Simulation summary

We ran BLYP on Ti replacing Cr ($\mathrm{Ti_{Cr}}$) in a sheet of CrI$_{3}$ (1 in 8) and found that its EA is 4.6 eV.
We ran r2SCAN+rVV10 on a Re-for-Sn substitution in delta-AuSn in P6_3/mmc, No. 194 (1 out of 16) and found that its density of electronic states g(E) within roughly 0.4 eV on either side of the Fermi level is 0.369 states/eV per atom, its spin polarisation in the vicinity of the Fermi level is -3.16 % and its largest local spin magnetic moment μ$_{spin}$ is 2.523 μ_B.
When the (010) surface of LiAg3Ru2O6 in C2/m (4.4 Å film) is calculated with DFT (PBEsol), the work function φ is 5.3 eV.
When the neutral Cd vacancy ($\mathrm{V_{Cd}}$) (next to 6 Te) in monoclinic Pb$_{2}$CdSeTe$_{2}$ in C2/m (36-atom cell, from the pure elements) is calculated with DFT-LDA, the formation energy E$_{f}$ is 1.3 eV.
When the neutral Al vacancy ($\mathrm{V_{Al}}$) in trigonal Ca$_{3}$AuAl$_{3}$Ge$_{2}$ in P31m (27-atom cell, from the pure elements) is calculated with r2SCAN+SOC (remark: doubtful: it includes the strain energy of another functional's geometry), the formation energy E$_{f}$ is 1.3 eV.
When V7Ni in I4/mmm is calculated with r2SCAN meta-GGA, the density of electronic states g(E) within roughly 0.4 eV on either side of the Fermi level is 1.080 states/eV per atom.
When an orthorhombic MnNi$_{5}$(100) slab in Cmmm (7.0 Å film) is calculated with vdW-DF-cx, the work function φ is 4.6 eV.
When the neutral In vacancy ($\mathrm{V_{In}}$) in trigonal Y$_{3}$Cu$_{2}$In$_{3}$ in P31m (24-atom cell) is calculated with HSE06 hybrid DFT, the density of electronic states g(E) within roughly 0.4 eV on either side of the Fermi level is 0.533 states/eV per atom.
When the (10-10) surface of ScCu3Ga2 in P63/mmc (3.6 Å film) is calculated with r2SCAN meta-GGA, the surface energy γ is 1.5 J m-2.
We ran r2SCAN meta-GGA on an orthorhombic Zn$_{2}$CdO$_{3}$(110) slab in Cmc2$_{1}$ (10.1 Å film) and found that its surface energy γ is 1.1 J m-2.
We ran HSE06 hybrid DFT on WMoS2Te2 in Pm and found that its calculated maximum bandgap in the neighbourhood of the Fermi energy is 1.020 eV and its calculated electronic gap between occupied and empty levels is 1.020 eV.
When Sb replacing Se ($\mathrm{Sb_{Se}}$) (next to 1 Si and 1 Sn) in monoclinic SnGe$_{2}$SiSe$_{8}$ in P2 (1 in 16) is calculated with DFT-LDA (remark: doubtful: it includes the strain energy of another functional's geometry), the ΔE$_{sub}$ is 1.5 eV.
We ran rev-vdW-DF2 on a freestanding sheet of trigonal PtSeTe in P$\bar{3}$m1 (2 layers) and found that its density of electronic states g(E) within roughly 0.2 eV on either side of the Fermi level is 0.340 states/eV per atom.
When tetragonal Ta$_{2}$Ir$_{5}$RuSi$_{4}$ in I4/mmm is calculated with MACE-MPA-0 (machine-learned potential), the cell volume per atom is 14 Å^3/atom.
We ran DFT (PBEsol) on a hexagonal ThCd$_{2}$(11$\bar{2}$0) slab in P6/mmm (10.0 Å film) and found that its surface energy γ is 1.1 J m-2.
We ran SCAN+rVV10 on Lu replacing Bi ($\mathrm{Lu_{Bi}}$) (3-fold site) in pilsenite (Bi$_{4}$Te$_{3}$) (1 in 16) (remark: doubtful: it includes the strain energy of another functional's geometry) and found that its ΔE$_{sub}$ is -0.9 eV.